Computed values

Within DFT-r2SCAN, RuVTa₂ (space group #123) is found to have an elastic constant (C11) of 407 GPa, an elastic constant (C12) of 170 GPa, an elastic constant (C13) of 155 GPa, an elastic constant (C33) of 397 GPa, an elastic constant (C44) of 103 GPa and an elastic constant (C66) of 103 GPa.
Within DFT-r2SCAN, AuAgPt (space group #12) is found to have an elastic constant (C11) of 248 GPa, an elastic constant (C12) of 150 GPa, an elastic constant (C13) of 128 GPa, an elastic constant (C22) of 202 GPa, an elastic constant (C23) of 147 GPa and an elastic constant (C33) of 199 GPa.
RuTb₂B₆ (space group #55) was studied in DFT-r2SCAN, where its elastic constant (C44) equals 188 GPa, its elastic constant (C55) equals 193 GPa and its elastic constant (C66) equals 207 GPa.
In₂Ba₂O₅ (space group #15) was studied in DFT-r2SCAN, where its elastic constant (C44) equals 45.6 GPa, its elastic constant (C55) equals 45.9 GPa, its elastic constant (C66) equals 61.8 GPa, its elastic constant (C15) equals -8.9 GPa, its elastic constant (C25) equals -5.8 GPa and its elastic constant (C35) equals -18.2 GPa.
Mg₅Sc (space group #65) was studied in DFT-r2SCAN, where its elastic constant (C11) equals 47.4 GPa, its elastic constant (C12) equals 46.4 GPa, its elastic constant (C13) equals 34.9 GPa, its elastic constant (C22) equals 52.0 GPa, its elastic constant (C23) equals 27.8 GPa and its elastic constant (C33) equals 70.0 GPa.
Within DFT-r2SCAN, IrNiCr (space group #11) is found to have an elastic constant (C11) of 360 GPa, an elastic constant (C12) of 97.2 GPa, an elastic constant (C13) of 149 GPa, an elastic constant (C22) of 443 GPa, an elastic constant (C23) of 125 GPa and an elastic constant (C33) of 429 GPa.
Ta₅TiC₆ (space group #12) was studied in DFT-r2SCAN, where its elastic constant (C46) equals 42.3 GPa.
Sr2CuP2 (space group C2/m) was studied in DFT-r2SCAN, where its elastic constant (C46) equals -1.2 GPa.
KTlBr2 (space group P4/mmm) was studied in r2SCAN+rVV10, where its elastic constant (C11) equals 30.4 GPa, its elastic constant (C12) equals 23.6 GPa, its elastic constant (C13) equals 5.4 GPa, its elastic constant (C33) equals 49.3 GPa, its elastic constant (C44) equals 3.2 GPa and its elastic constant (C66) equals 21.5 GPa.
AgPdLa₄ (space group #124) was studied in DFT-r2SCAN, where its elastic constant (C11) equals 65.2 GPa, its elastic constant (C12) equals 45.8 GPa, its elastic constant (C13) equals 30.8 GPa, its elastic constant (C33) equals 51.6 GPa, its elastic constant (C44) equals 9.0 GPa and its elastic constant (C66) equals 13.9 GPa.
Within r2SCAN+rVV10, C₆H₁₈Cl₂N₂O₂ (space group #2) is found to have an elastic constant (C45) of -3.7 GPa, an elastic constant (C46) of -3.0 GPa and an elastic constant (C56) of 0.7 GPa.
ZnCu₃Y₂ (space group #8) was studied in DFT-r2SCAN, where its elastic constant (C11) equals 107 GPa, its elastic constant (C12) equals 68.2 GPa, its elastic constant (C13) equals 70.9 GPa, its elastic constant (C22) equals 135 GPa, its elastic constant (C23) equals 77.4 GPa and its elastic constant (C33) equals 102 GPa.
Within DFT-r2SCAN, GaIr2O6 (space group P321) is found to have an elastic constant (C11) of 428 GPa, an elastic constant (C12) of 205 GPa, an elastic constant (C13) of 203 GPa, an elastic constant (C33) of 278 GPa, an elastic constant (C44) of 161 GPa and an elastic constant (C14) of -4.7 GPa.
Pd₅La₃Si (space group #74) was studied in DFT-r2SCAN, where its elastic constant (C11) equals 118 GPa, its elastic constant (C12) equals 74.2 GPa, its elastic constant (C13) equals 73.4 GPa, its elastic constant (C22) equals 130 GPa, its elastic constant (C23) equals 78.0 GPa and its elastic constant (C33) equals 123 GPa.
In₅RhTi (space group #123) was studied in DFT-r2SCAN, where its elastic constant (C11) equals 144 GPa, its elastic constant (C12) equals 43.8 GPa, its elastic constant (C13) equals 69.6 GPa, its elastic constant (C33) equals 138 GPa, its elastic constant (C44) equals 34.1 GPa and its elastic constant (C66) equals 31.9 GPa.
Within DFT-r2SCAN, Ba₃SrC₈O₁₆ (space group #1) is found to have an elastic constant (C11) of 83.9 GPa, an elastic constant (C12) of 40.0 GPa, an elastic constant (C13) of 26.3 GPa, an elastic constant (C22) of 49.0 GPa, an elastic constant (C23) of 27.6 GPa and an elastic constant (C33) of 89.6 GPa.
Within r2SCAN+rVV10, Sn₂SrBa₂Sb₄ (space group #12) is found to have an elastic constant (C11) of 46.8 GPa, an elastic constant (C12) of 17.4 GPa, an elastic constant (C13) of 11.9 GPa, an elastic constant (C22) of 65.5 GPa, an elastic constant (C23) of 36.1 GPa and an elastic constant (C33) of 41.3 GPa.
Co₅Mn (space group #65) was studied in DFT-r2SCAN, where its elastic constant (C11) equals 211 GPa, its elastic constant (C12) equals 180 GPa, its elastic constant (C13) equals 140 GPa, its elastic constant (C22) equals 214 GPa, its elastic constant (C23) equals 175 GPa and its elastic constant (C33) equals 213 GPa.
Within DFT-r2SCAN, Hf2InGa (space group P4/mmm) is found to have an elastic constant (C11) of 202 GPa, an elastic constant (C12) of 66.8 GPa, an elastic constant (C13) of 74.6 GPa, an elastic constant (C33) of 182 GPa, an elastic constant (C44) of 80.5 GPa and an elastic constant (C66) of 29.8 GPa.
Within DFT-r2SCAN, IrBiCa₂O₆ (space group #14) is found to have an elastic constant (C46) of 3.8 GPa.
Cu2GeTe2Se (space group Imm2) was studied in r2SCAN+rVV10, where its elastic constant (C44) equals 36.1 GPa, its elastic constant (C55) equals 36.1 GPa and its elastic constant (C66) equals 18.6 GPa.
InZnCu₂Se₄ (space group #121) was studied in DFT-r2SCAN, where its elastic constant (C11) equals 82.2 GPa, its elastic constant (C12) equals 57.5 GPa, its elastic constant (C13) equals 56.2 GPa, its elastic constant (C33) equals 82.4 GPa, its elastic constant (C44) equals 31.4 GPa and its elastic constant (C66) equals 28.0 GPa.
Sc₅P₄Se (space group #87) was studied in DFT-r2SCAN, where its elastic constant (C11) equals 213 GPa, its elastic constant (C12) equals 50.0 GPa, its elastic constant (C13) equals 37.2 GPa, its elastic constant (C33) equals 231 GPa, its elastic constant (C44) equals 58.6 GPa and its elastic constant (C66) equals 71.8 GPa.
Within DFT-r2SCAN, Pd₄TiZrHfAs₄ (space group #6) is found to have an elastic constant (C46) of 1.4 GPa.